Calculated properties

vdW-DF-cx gives the Cs<sub>Sr</sub> defect (3-fold site) in Sr<sub>2</sub>ZnAsBi [P-1, #2] (sublattice concentration 1/12) (remark: doubtful: it includes the strain energy of another functional's geometry) an energy of substitution of 2.16 eV.

r2SCAN+D3(BJ)-ATM predicts that Mo3VSe7Te [Cm] has an average volume per atom of 21.1 Å^3/atom.

rMS-RPBEl gives the In<sub>i</sub><sup>0</sup> defect in Ag<sub>6</sub>InSb [P4/mmm, #123] (32 atoms per supercell) a density of states within about 0.4 eV of the Fermi energy of 0.276 states/eV per atom.

PBEsol gives the C<sub>i</sub><sup>0</sup> defect in U<sub>2</sub>RhSi<sub>3</sub> [P6/mmm, #191] (36-site supercell, all Δμ = 0 relative to the elemental phases) a formation energy of 0.62 eV.

PBEsol gives a neutral Cu vacancy (next to 3 Ag and 9 Cu) in CoAgCu3 [R3m] (35-atom cell, from the pure elements) a formation energy of 1.14 eV.

HSE06 gives the (010) surface of Sc3Ga2N5 [Immm] (6.7 Å film) an E<sub>vac</sub> − E<sub>CBM</sub> of 2.58 eV.

MACE-MPA-0 (machine-learned potential) gives CoNi<sub>4</sub> [C2/m, #12] (remark: without LO-TO splitting) a highest optical phonon frequency at Γ of 262 cm⁻¹.

optPBE-vdW predicts that Hf<sub>3</sub>TiS<sub>2</sub>Se<sub>6</sub> [C2/m, #12] (remark: doubtful: the gap is so narrow that the bands may be crossed or inverted) has a calculated minimum direct band gap of 0.113 eV.